DFT results

With DFT-r2SCAN, we obtain for the hcp Ru(0001) / Os2Al3-type Ru2Al3(110) junction (listed from the bottom up, matched at 15:3 surface cells, strained by up to 1.8%, each crystal's close-packed rows turned from the last one's by 25°) (remark: an idealized interface) a net Bader charge per area of the lower Ru of -4.5 e/nm² and a net Bader charge per area of the upper Ru2Al3 of 4.5 e/nm².
Calculations on an O atom (bonded to 2 Si at 1.63 to 1.64 Å with an angle of 121°; 2.8 Å from the defect's centre; 2.1 Å into the amorphous SiO2 from the interface) at an O vacancy (charge 0; 2.5 Å into the amorphous SiO2 from the interface) in a stack of (110)Si/SiO2 structure with r2SCAN ΔSCF on HSE06 geometries (remark: atoms' shifts narrowly missed their lab check; one small model of the interface) yield a core-level O 1s binding-energy shift (relative to the mean line inside the amorphous SiO2 without the defect) of -0.78 eV.
Calculations on an ordered alloy formed by replacing 1 out of every 4 As atoms with P in GaAs (No. 216) (charge-neutral Ga4As3P cell with P-43m symmetry, sheared on the (111) plane in the [11-2] direction, remaining stresses relaxed to zero) with DFT-r2SCAN yield a volume change (at 21% shear strain) of -0.8 %, a volume change (at 24.5% shear strain) of -1.2 %, a volume change (at 28% shear strain) of -1.7 %, a volume change (at 31.5% shear strain) of -2.3 %, a volume change (at 35% shear strain) of -3.0 % and a volume change (at 38.5% shear strain) of -3.9 %.
With r2SCAN+rVV10, we obtain for trisilylamine adsorbed on bare Cu2O(111) (molecular adsorption, coverage 0.81 nm⁻²) (remark: partly dissociated, with a bond stretched by over 18%; the surface is metastable, as it has a lower form; at best metastable, as a reacted form is lower in r2SCAN+rVV10) a shortest bond from adsorbate Si to surface Cu of 2.74 Å, a shortest bond from adsorbate Si to surface O of 1.70 Å, a shortest bond from adsorbate H to surface Cu of 1.57 Å, a largest change in Si-H bond length on adsorption of 0.296 Å and a largest change in Si-N bond length on adsorption of 0.024 Å.
With PBEsol ΔSCF on r2SCAN+rVV10 geometries, we obtain for an N atom (bonded to 2 C and Hf, and to Cu of the surface; one of 3 alike) of intact adsorbed HfCp(NMe2)3 on clean Cu(111) surface (0.67 nm⁻² coverage) (remark: not checked against measurements) a core-level N 1s binding-energy shift (relative to N bonded to 2 C and Hf in gaseous HfCp(NMe2)3, after adding the adsorbate-free surface's work function) of 0.69 eV.
With r2SCAN ΔSCF on r2SCAN+rVV10 geometries, we obtain for a C atom (bonded to O and Co; one of 2 alike) of intact adsorbed dicobalt hexacarbonyl tert-butylacetylene on clean Rh(111) surface (1.01 nm⁻² coverage) (remark: not checked against measurements; at best metastable, as a reacted form is lower) a core-level C 1s binding-energy shift (relative to C bonded to O and Co in gaseous CCTBA, after adding the adsorbate-free surface's work function) of -1.96 eV, an initial-state part of the C 1s shift (relative to C bonded to O and Co in gaseous CCTBA, after adding the adsorbate-free surface's work function) of 0.37 eV and a final-state (screening) part of the C 1s shift (relative to C bonded to O and Co in gaseous CCTBA, after adding the adsorbate-free surface's work function) of -2.33 eV.
With DFT-r2SCAN, we obtain for cobalt replacing silicon (Co_Si) in zinc-blende Si0.5Ge0.5 (alloy with ordered site occupancy, spin-only moment 2 μ_B at charge state -1, 3 μ_B at charge state -2) (remark: this method missed its lab check) a transition level above valence band (-1/-2) of 0.58 eV and a transition level below conduction band (-1/-2) of 0.19 eV.
Calculations on interstitial nitrogen (N_i) in bcc Ta (ground-state configuration along the migration path) with DFT-r2SCAN (remark: the same calculation in PBEsol missed its lab check) yield a lowest principal value of the elastic dipole (positive if it expands the crystal) of 5.3 eV, a middle principal value of the elastic dipole (positive if it expands the crystal) of 5.3 eV and a highest principal value of the elastic dipole (positive if it expands the crystal) of 13.5 eV.
With ωB97M-V/SMD//B3LYP-D4 with no outer waters, we obtain for [Ni(H2O)6]²⁺(aq) + C2H4N4(aq) ⇌ [Ni(C2H4N4)(H2O)5]²⁺(aq) + H2O (ligand, in any protonation state: 3-amino-1,2,4-triazole) (remark: this method missed its lab check; the method's mean absolute error on like measurements is 8.1 log units) a log10 of the binding constant at 25 °C of 3.6 and a standard Gibbs energy of reaction at 25 °C of -20.6 kJ/mol.
With LAK on r2SCAN geometries, we obtain for an O atom (bonded to 1 In and 2 Zn at 1.87 to 2.05 Å) in amorphous InGaZnO4 (cooled at 270 K/ps) (defect-free, quenched sample 6) (remark: such values missed their lab check; a learned potential made the glass) a quadrupole coupling C_Q of ¹⁷O of 3.52 MHz.
With r2SCAN+rVV10, we obtain for the reaction Hf(NMe2)4 → HfC8H24N4(H)* (in which the surface's O-H bond parts, with what it took from the surface in brackets; Hf(NMe2)4 = tetrakis(dimethylamido)hafnium) at a full inhibitor layer of hexamethyldisilazane (bound by SiMe3(NHSiMe3) + H* → SiC3H9* + SiC3H11N; 2.5 per nm²), less one molecule per cell, on amorphous HfO2 with 6.7 OH per nm² (1.19 nm² cell) (remark: one patch of a glass that a learned potential made) a Bader charge of the reacting O atom at the transition state of -1.34 e, a Bader charge of the reacting H atom at the transition state of 0.57 e and a Bader charge of the reacting N atom at the transition state of -1.23 e.
Calculations on the reaction SiI2OC(CH3)(CHC(CH3)(O))* → acac* + SiI2* on Si-terminated CoSi2(111) (acac: acetylacetonate) with RPBE//rev-vdW-DF2 (remark: not checked against measurements) yield a reaction energy (each species adsorbed separately) of -0.07 eV.
With DFT-r2SCAN, we obtain for a substitutional selenium dopant neighboring a substitutional nitrogen dopant (Se_Si–N_Si) in diamond cubic Si (+1 charge state, C_3v configuration) a mean distance from N to 3 Si neighbours (for the defect's N, 64-site cell) of 1.840 Å and a net spin moment of 0 μB.
With RPBE on r2SCAN geometries, we obtain for tungsten diffusion via vacancies in NbC (No. 225) (on the Nb sublattice, in a pair with one Nb vacancy) (remark: the same calculation in r2SCAN missed its lab check; the ideal crystal is unstable in this method) an activation energy of diffusion at a fixed vacancy concentration of 4.32 eV.
Calculations on Pb_Zr at the (0001) I2 stacking fault in Zr (No. 194) with DFT-r2SCAN yield a distance from Pb to its nearest atom (on the site nearest the fault plane) of 3.191 Å, a distance from Pb to its nearest atom (far from the fault) of 3.182 Å and a relaxation volume (far from the fault) of -1.2 Å³.
Calculations on P at the [1-10]-tilt Σ3 (111) symmetric grain boundary in bcc W (interstitial dopant, areal concentration 2.87×10¹⁸ m⁻²) with r2SCAN + Landauer transport (remark: this method missed its lab check on pure metals' clean boundaries; the functionals differ widely on the added resistance; may not be converged; the boundary changed form in its last relaxation) yield a specific resistance added to the clean boundary's of 0.030 fΩ m², a specific resistance of 1.50 fΩ m², a mean electron reflection probability of 55.8 % and a Landauer conductance per area of 0.3732 ×10¹⁵ S/m².